formula  case  theory  remark  result
rutile SnO2(110) terminated by 4.7 terminal and 4.7 bridging OH groups per nm²  bis(ethylcyclopentadienyl)ruthenium adsorbed, 1.29 nm² cell  r2SCAN+rVV10  an electron probably moves on adsorption; sensitive to the slab's thickness  minimum interatomic distance between H of the adsorbed molecule and O of the substrate surface 2.50 angstrom; sum of the Bader net atomic charges over the adsorbed molecule 0.15 e
AlN(0001), with NH2 on three in four of the top Al atoms and NH3 on the rest, carrying the product of N-H* + MoO2Br2 → N-MoO2Br* + HBr  H2 adsorbed, 1.00 nm² cell  r2SCAN+rVV10  the polar slab has an unscreened field; the precursor's own reaction is doubtful  minimum interatomic distance between H of the adsorbed molecule and O of the substrate surface 2.61 angstrom; sum of the Bader net atomic charges over the adsorbed molecule 0.00 e
methylated amorphous SiO2 with 2.8 Si-CH3/nm² and 1.4 OH/nm² (model of SiOCH)  dicarbonyl(cyclopentadienyl)cobalt adsorbed on a full inhibitor layer of acetic acid (bound by AcOH + OH* → C2H3O2* + H2O; 0.7 per nm²), 1.45 nm² cell  r2SCAN+rVV10  one patch of a glass that a learned potential made; the slab may have a lower form  minimum interatomic distance between H of the adsorbed molecule and O of the substrate surface 2.43 angstrom; precursor Co height above the top non-hydrogen atom of the undisturbed layer -1.5 angstrom; sum of the Bader net atomic charges over the adsorbed molecule 0.02 e